Crystal; Symmetry; System; Method; Remark; Result
monoclinic Zn(N₃)₂ (201̄) surface; #5; outermost layer half a plane of N, subsurface N; r2SCAN; -; "averaged surface energy E_surf 0.27 J/m2; mean direction-averaged surface stress (tensile positive) 0.4 N/m"
monoclinic HfO₂; #14; Ti-on-Hf substitution next to the H interstitial; HSE06; -; "complex binding energy for Fermi level at the host's own trapped hole's level (> 0 is attractive) -0.01 eV; complex binding energy for Fermi energy at mid-gap (> 0 is attractive) 0.19 eV; complex binding energy for Fermi energy at the conduction band edge (> 0 is attractive) -0.25 eV; complex binding energy for neutral defects (> 0 is attractive) 2.30 eV"
rhombohedral Rh₃Se₈ (112̄0) surface; #148; outermost layer half a plane of RhSe₂, subsurface Se; r2SCAN; -; mean of the two principal surface stresses (tension positive) 0.7 N/m
yavapaiite-type BaHf(PO₄)₂; -; Al-on-Hf substitution; HSE06; further charges may be stable; "acceptor ionization energy (0/-) 0.92 eV; (0/-) CTL below the CBM 5.90 eV"